tetragonal O₄Rb₃Rh (I4/mmm) by v2-sregTM -> magnetization M 0.2 μB/atom
trigonal Al₂Mn₆O (P3̄m1) by HSE12s -> magnetization M 2.7 μB/atom